Calculated properties

amorphous SiO2 with 4.1 OH/nm², reaction O-H* + Zr(NMe2)4 → O-Zr(NMe2)3* + HNMe2 (Zr(NMe2)4 = tetrakis(dimethylamido)zirconium) at a full inhibitor layer of acetic acid (bound by AcOH + OH* → C2H3O2* + H2O; 3.4 per nm²), less one molecule per cell,, 1.45 nm² surface unit cell by r2SCAN+rVV10 (remark: not checked against measurements; from a constrained structure, not a true saddle; one patch of a glass that a learned potential made; the slab has a lower form) -> ΔETS (vs. separated reactants) -0.94 eV, activation barrier from the adsorbed state 0.07 eV
amorphous Si44O66 (SiOₓ, x = 1.5), reaction Si-Si + H2O → Si-OH + H-Si of one molecule with one Si-Si bond, at one 2.42 Å bond picked for a low transition state and for a low product, with the attacked Si bonded to 2 O and 2 Si, and the leaving Si to 2 O and 2 Si at angles of 102°, 111° and 117° to the bond by rev-vdW-DF2 on r2SCAN+rVV10 geometries (remark: barely checked against measurements; the glass is a bond-switching model; probably about 0.2 eV too low, to judge by coupled cluster on molecules) -> relative TS energy ΔETS (w.r.t. the gas-phase reactant and guest-free glass) 1.02 eV, activation energy relative to the molecule's lowest-energy state next to the bond 1.26 eV